First-principles data

ωB97M-V//ωB97X-D3(BJ) run on gaseous Ta(SiCl3)Cl4, name: tetrachloro(trichlorosilyl)tantalum finished: Ta 5d share of the extra electron's orbital in the rearranged anion = 71 %, Cl 3p share of the extra electron's orbital in the rearranged anion = 23 %, share of the extra electron's orbital in the rearranged anion that lies outside the free atoms' occupied shells = 6 %, root-mean-square radius of the extra electron's orbital in the rearranged anion = 1.7 Å